{"formula": "AlGeP", "sg": "P3m1", "xc": "SCAN+rVV10", "CBM effective mass [mₑ]": 0.35}
{"formula": "Zr2Sn", "sg": "Cmmm, #65", "xc": "r2SCAN", "lowest optical-branch frequency at the BZ center (negative for an imaginary mode) [1/cm]": 94.32}
{"formula": "YSc2In2N5", "sg": "Cm, #8", "xc": "MACE-MPA-0 (machine-learned potential)", "Hill-averaged shear modulus G_H [GPa]": 105.8, "E_Hill [GPa]": 261.3, "Hill-averaged Poisson ratio": 0.235, "polycrystalline longitudinal sound velocity [km s⁻¹]": 7.008, "transverse elastic wave velocity in the polycrystal [km s⁻¹]": 4.122, "θ_D from the mean sound velocity [K]": 582.0}
{"formula": "Zr2N2Te", "sg": "P6_3/mmc, #194", "case": "+2% (0001) biaxial strain, out-of-plane dimension fixed", "xc": "PBEsol", "lowest optical-branch frequency at the BZ center (negative for an imaginary mode) [1/cm]": 65.20}
{"formula": "ScKF4", "sg": "P4/mmm, #123", "case": "constrained to the ScAgF4 lattice", "xc": "r2SCAN", "average nearest-neighbour interatomic distance [angstrom]": 2.205, "⟨d⟩ from the K site to its 8 NNs [angstrom]": 2.524}
{"formula": "CoNi3In4", "sg": "Im-3m", "xc": "HSE12", "calculated E_gap [eV]": 0.00}
{"formula": "ordered Ta0.5Nb2.5Co", "sg": "I4/mmm, #139", "xc": "HSE06", "calculated E_gap [eV]": 0.00}
{"formula": "Nb5Si", "sg": "Cmmm", "case": "on the lattice of Nb5Ga", "xc": "r2SCAN", "D(E) averaged from about 0.2 eV below to about 0.2 eV above E_F [states/eV per atom]": 0.811}